Simulation summary

NaLi3Ca4Tl4Sn4 [P-43m] by sX-LDA (remark: doubtful: it includes the strain energy of another functional's geometry) → energy of mixing ΔE_mix (reference states: NaCaTlSn and LiCaTlSn, both in space group F-43m) 0.232 meV/atom
NbMo3Se4Te4 [#156], substitutional indium impurity at the molybdenum site (next to 6 Se), 1 out of 9 by HSE06 → electronic DOS in a window of about ±0.4 eV centered on the Fermi energy 0.376 states/eV per atom
Sc6IrTe2 [#157], substitutional phosphorus impurity at the tellurium site, 1 out of 12 by HSE06 → substitution energy -0.94 eV
InSbTe4 [C2/m] by r2SCAN → electronic DOS in a window of about ±0.2 eV centered on the Fermi energy 0.533 states/eV per atom